Simulation summary

Compound  Symmetry  System  Method  Remark  Result
the gas-phase silylation MoCl5 + Si2Cl6 → Mo(SiCl3)Cl4 + SiCl4  -  -  CCSD(T)//ωB97X-D3(BJ)  not checked against measurements; an atom bridges the metal and another atom in the product  reaction enthalpy at 298 K -46.9 kJ/mol
the product complex of the gas-phase ligand exchange Ru(CH2CHCH2)2(cod) + Si2H6 → RuH(CH2CHCH2)(cod) + CH2CHCH2SiH2SiH3  -  singlet; cod: 1,5-cyclooctadiene  r2SCAN-D4//ωB97X-D3(BJ)  not checked against measurements  enthalpy at 298 K relative to the separated reactants -23.1 kJ/mol
unpassivated, adsorbate-free Si(001) surface, 2×1  -  reaction Si(SiH3)4(g) → Si(SiH3)3* + SiH3* (dissociative adsorption; the two halves go to facing atoms of two dimer rows) at whichever two nearby dimer atoms give the lowest path (bare Si and bare Si), slab model with a 2.36 nm² lateral cell  HSE06-D3(BJ)//r2SCAN+rVV10  not checked against measurements  adsorption energy before reaction (negative if bound) -1.19 eV; reaction energy (from the separated reactants to the product, at the best site found) -3.43 eV
amorphous In-Ga-Zn oxide (In:Ga:Zn = 1:3:2)  -  O atom (bonded to 2 Ga and 1 Zn; 2.73 Å from the defect) at interstitial H (charge +1; as a hydroxyl; nearest metals Zn at 2.5 Å, Zn at 2.5 Å, In at 2.6 Å, In at 2.7 Å and In at 2.8 Å)  r2SCAN meta-GGA  not checked against measurements; a learned potential made the glass; without the cell's charged background, about 0.2 eV higher per unit of positive charge; with the core hole its sign may differ  initial-state O 1s binding-energy shift (relative to its element's mean in the defect-free film) 0.26 eV; initial-state O 1s binding-energy shift (relative to the same atom without the defect) 0.19 eV
zinc-blende gallium phosphide  F-43m, cubic  Cr-for-Ga substitution, charge -2, spin 5/2, about Td symmetry, nucleus: P with 4 Ga at 2.35 to 2.36 Å, 9.74 Å from the atom with the most spin, mean of 12 alike  DD-PBE0 on HSE06 geometries  -  net spin on the atom (in its Voronoi cell) 0.003 electrons
cubic iridium  Fm-3m, cubic  ruthenium as a solute on the (111) face, unreconstructed (332) vicinal face, close-packed B ledges with triangular microfacets, 12.5 Å terraces, Ru(ad) in an hcp hollow on the terrace, one per 8.1 Å of ledge  DFT (PBEsol)  -  magnetic moment of Ru 0.0 μB
a-Al2SiO5  -  reaction Si-O + H2 → Si-H + H-O of one molecule with one Si-O bond, one scissile bond (1.57 Å, chosen for a low TS), attacked Si center bound to 4 O, leaving-group O to 1 Si and 1 Al at 147° to the scissile bond  PBE0-D3(BJ) on r2SCAN+rVV10 geometries  a learned potential made the glass; the attacked bond doesn't fully break  calculated gap of the cell at Γ (in the product) 5.83 eV
quartz (silica)  P3_221, trigonal  C-for-O substitution complexed with a N-for-O substitution, lowest-energy configuration for each charge state  DD-r2SCAN  not checked against measurements  transition level above valence band (+1/0) 5.00 eV
cubic hafnium carbide  Fm-3m, cubic  pure shear stress on the (001) plane in the [110] direction  DFT (PBEsol)  -  true shear stress (at 1.4% shear strain) 2.40 GPa; true shear stress (at 3.5% shear strain) 6.01 GPa; true shear stress (at 7% shear strain) 11.9 GPa; true shear stress (at 10.5% shear strain) 17.3 GPa; true shear stress (at 14% shear strain) 22.2 GPa; true shear stress (at 17.5% shear strain) 26.2 GPa
HZO  Pc, monoclinic  Si-for-Hf substitution complexed with a Sr-for-Hf substitution, polar orthorhombic phase, Hf and Zr in alternate (001) planes, charge -2, C1 symmetry, atom: the defect's Si, with 4 O as neighbours  r2SCAN meta-GGA  -  on-site force constant (stiffest axis, with all other atoms held) 40.3 eV/Å²; on-site force constant (middle axis, with all other atoms held) 34.1 eV/Å²; on-site force constant (softest axis, with all other atoms held) 29.0 eV/Å²
wurtzite gallium nitride  -  Sc-for-Ga substitution complexed with a missing N atom, charge -1, spin 1, about Cs symmetry, nucleus: N with 4 Ga at 1.94 to 1.99 Å, 4.33 Å from the atom with the most spin, mean of 2 alike  DD-PBE0 on HSE06 geometries  the ground state is unsure  isotropic ¹⁴N hyperfine coupling a 7.70 MHz; axial ¹⁴N hyperfine coupling b (A∥ = a + 2b) 0.88 MHz; quadrupole coupling eQVzz/h of ¹⁴N 0.18 MHz; net spin on the atom (in its Voronoi cell) 0.036 electrons
Mg4/Rh(111)  -  without surface reaction  DFT (PBEsol)  the same calculation in r2SCAN+rVV10 missed its lab check  energy of the heaped or upright form less the flat-lying form 1.86 eV
gas-phase reaction W(CO)5(NCMe) → W(CO)4(NCMe) + CO  -  NCMe: acetonitrile  a collision-limit estimate on CCSD(T)//PBE0-D3(BJ)  not checked against measurements  log10 of an upper bound on the high-pressure rate constant in s⁻¹ (200 °C) -0.2; log10 of an upper bound on the high-pressure rate constant in s⁻¹ (300 °C) 3.1; log10 of an upper bound on the high-pressure rate constant in s⁻¹ (400 °C) 5.4
an N vacancy near the interface of Al2SiO5 on GaN(0001)  -  4.1 Å into the GaN from interface 1, the Ga face, (0001), of GaN against Al2SiO5, at a site bonded to 4 Ga  r2SCAN meta-GGA  one site in one model; the same calculation in HSE06 missed its lab check  effective correlation energy U (charge +2) 0.00 eV; effective correlation energy U (charge +1) 2.42 eV; effective correlation energy U (charge 0) 0.19 eV
SiHCl3(a) → SiHCl2(a) + Cl(a) on Si-terminated NbSi2(10-12) predosed to a coverage of 5.2 I atoms/nm²  -  slab area 1.53 × 10⁻¹⁴ cm² per cell  r2SCAN+rVV10//rev-vdW-DF2  the same calculation in rev-vdW-DF2 missed its lab check on clean surfaces' barriers; the surface itself rearranges  activation barrier from the adsorbed reactant 1.71 eV
gas-phase abstraction Ni(Me-amd)2 + OH → Ni(CH3NC(CH2)NCH3)(Me-amd) + H2O  -  Me-amd: N,N'-dimethylacetamidinate  ωB97X-D3(BJ)  -  Hirshfeld charge on the Ni in the first product 0.21 e; O-H distance (new bond in the second product) 0.96 Å; O-H Mayer bond order (new bond in the second product) 1.00; Hirshfeld charge on the O in the second product -0.33 e
monoclinic zirconia  -  Sc-for-Zr substitution complexed with a missing O atom, charge +2, spin 1/2, on the O site with 3 Zr at a mean 2.09 Å, about C1 symmetry, nucleus: O with 3 Zr at 2.05 to 2.22 Å, 2.59 Å from the atom with the most spin  r2SCAN on HSE06 geometries  -  quadrupole coupling eQVzz/h of ¹⁷O -1.91 MHz; net spin on the atom (in its Voronoi cell) 0.104 electrons
amorphous Ga-Zn oxide (Ga:Zn = 1:2)  -  Zn atom (bonded to 3 O and 1 H; to 4 O without the defect; 1.67 Å from the defect) at an O vacancy holding two H (charge +2; as one H on metal and a hydroxyl; the missing O was bonded to 1 Ga and 3 Zn; nearest metals Zn at 1.7 Å, Zn at 2.0 Å, Zn at 2.9 Å, Ga at 3.0 Å and Zn at 3.1 Å)  HSE06 on r2SCAN geometries  such values missed their lab check; a learned potential made the glass; includes a lasting rearrangement of the glass  quadrupole coupling C_Q of ⁶⁷Zn 12.1 MHz
clean Ni(111) single-crystal surface  -  ordered monolayer of the phosphonic acid C18H39O3P (R-PO(OH)2 → RPO3* + H2, R = octadecyl)  optB88-vdW on rev-vdW-DF2 geometries  this kind of calculation missed its lab check  packing density with the lowest energy per molecule (out of 3.21, 3.85 and 4.81) 4.81 molecules/nm²
atomic I adsorbed on Si-terminated NiSi2(111) precovered with 7.8 Cl per nm²  -  1.15 nm² cell  optB88-vdW//rev-vdW-DF2  the same calculation in rev-vdW-DF2 missed its lab check on clean surfaces; the surface itself rearranges; the layer rearranges into a higher form than its reference, and a lower one may exist  adsorption energy (negative if bound) -1.04 eV; change in adsorption energy from the clean surface (positive if weaker) 1.50 eV
cleavage of hydrogen from surface-bound AlH(CH3)2Cl, with Al(CH3)2Cl and H both staying adsorbed, on Ni2Al3(10-11) terminated by aluminum  -  -  harmonic transition-state theory on optB88-vdW//rev-vdW-DF2  the same calculation in rev-vdW-DF2 missed its lab check on barriers  log10 of the forward rate constant in s⁻¹ (200 °C) 8.8; log10 of the forward rate constant in s⁻¹ (300 °C) 9.5; log10 of the forward rate constant in s⁻¹ (400 °C) 10.0; log10 of the backward rate constant in s⁻¹ (300 °C, per site at unit coverages) 9.8
(100)-oriented NiO with a clean surface  -  etch step COF2(g) → COF (on 1 Ni and 1 O) + F (on 2 Ni), with the surface's Ni-O parted (COF2 breaking its C-F bond), periodic surface cell, 1.38 nm² in area  ωB97M-V//r2SCAN+rVV10  not checked against measurements; a higher saddle may lie on the way; a lower path may exist; no Hubbard U; the path starts from an adduct; the saddle covers only a later part of the step; the saddle covers only part of the step; the saddle may be that of another motion  activation barrier (from the adsorbed state) 0.75 eV; transition-state energy (relative to the separated reactants) -0.31 eV; reverse barrier 0.01 eV
the gas-phase ion-pair formation e⁻ + GeMe3(dmp) → GeMe3⁻ + dmp⁺ (rearranged) + e⁻  -  dmp: 3-dimethylaminopropyl  PBE0-D3(BJ)//ωB97X-D3(BJ)  not checked against measurements  thermochemical threshold energy at 0 K 7.14 eV
As-terminated In0.5Ga0.5As(001)/Al2O3 heterostructure  -  As atom (bonded to 3 As at 2.47 to 2.49 Å; 0.1 Å from the defect's centre; 8.4 Å into the In0.5Ga0.5As from the interface) at a Ga vacancy (charge +1; 8.4 Å into the In0.5Ga0.5As from the interface) in a stack  r2SCAN ΔSCF on HSE06 geometries  atoms' shifts narrowly missed their lab check; one small model of the interface; the alloy is an ordered stand-in; atoms move off their sites  core-level As 3d binding-energy shift (relative to the same atom without the defect) 1.38 eV
rupture of the Si–N linkage upon OH⁻ attack on SiF3–N(SiH3)2 (a molecular model of silicon nitride) in aqueous media  -  cluster-continuum, 1 added explicit waters, etchant at 1 M, addition–elimination via an adduct  r2SCAN-D4/SMD//B3LYP-D4  this method missed its lab check; no saddle was found, so a constrained structure stands in for it; with so few waters the separated reactants lie too high, so the etchant seems too reactive  Gibbs energy of the first transition state relative to the separated reactants (Si-O forms and H transfer, 25 °C) 26.6 kJ/mol
gallium on the hafnium site near the interface of a-HfO2 on a-InGa3Zn2O8  -  interface 1, depth 6.1 Å into a-HfO2, 7 oxygen neighbors  HSE06 hybrid DFT  one site in one model  net spin moment (charge state -1) 0.00 μB; length of the Ga atom's shortest bond, to O (charge state -1) 1.849 Å; intrinsic atomic orbital (IAO) charge of the Ga atom (charge state -1) 1.10 e
an O vacancy near the interface of nitrided SiO2 on 4H-SiC(11-20)  -  4.6 Å into the amorphous SiO2 from interface 1, at a site bonded to 2 Si  r2SCAN meta-GGA  one site in one model; shallow levels aren't counted  stable charge across the gap of 4H-SiC 0.00 e
reconstructed a-Al2O3 surface with OH, further modified with 0.9 HCl per nm²  -  recoil ejection of Cl from the surface, Cl bonded to 1 surface Al atom and 0.34 Å lower than the highest atom, initial velocity along the outward normal, 1.11 nm² supercell, T = 0 K  r2SCAN+rVV10 on r2SCAN geometries  not checked against measurements; a learned potential made the glass  frozen-atom removal energy (to take neutral Cl far away with every atom frozen) 5.59 eV
orthorhombic (Pca2_1) Hf0.5Zr0.5O2(001) ferroelectric capacitor with Mo(110) electrodes at zero bias  -  8 cation planes thick, ordered alloy, bcc Mo strained to fit the film, single domain, polarization counted from cubic fluorite, with In in place of all the outermost cations and 1/2 O removed for each outermost cation at its top interface, polarized away from the top interface, planes counted from the interface that the polarization points away from  r2SCAN+rVV10  not checked against measurements; an interface reacted  out-of-plane polar cation-anion offset in cation plane 2 0.21 Å; out-of-plane polar cation-anion offset in cation plane 3 0.16 Å; out-of-plane polar cation-anion offset in cation plane 4 0.17 Å; out-of-plane polar cation-anion offset in cation plane 5 0.16 Å; out-of-plane polar cation-anion offset in cation plane 6 0.16 Å; out-of-plane polar cation-anion offset in cation plane 7 0.15 Å
clean Al(111) single-crystal surface  -  ordered monolayer of the phosphonic acid C12H11O3P (R-PO(OH)2 → RPO3H* + ½ H2, R = biphenyl-4-yl), 4.15 × 10¹⁴ molecules/cm², 2 per cell  rev-vdW-DF2  not checked against measurements; a thicker slab binds a little more weakly; a proton has passed between the heads, so the equation gives their average form  reaction energy per molecule (from the uncoated surface and the gas, negative if favourable) -3.08 eV; reaction energy per area (from the uncoated surface and the gas, negative if favourable) -12.8 eV/nm²
zircon-type ZrSiO4  -  Pb-for-Zr substitution  HSE06 hybrid DFT  this charge state isn't settled  distance from the Pb atom to its nearest neighbour, O (charge +2) 2.08 Å; displacement of the Pb atom from the lattice site (charge +2) 0.27 Å
antipolar Pbca phase of Hf0.5Zr0.5O2 with Al and V substituted on 9.38% and 9.38% of the cation sites, respectively  -  fully relaxed, single Hf13Zr13Al3V3O64 SQS  r2SCAN+rVV10  -  effective coordination number of V 4.3; mean bond length of V 1.817 Å; effective coordination number of O 3.1; mean bond length of O 2.064 Å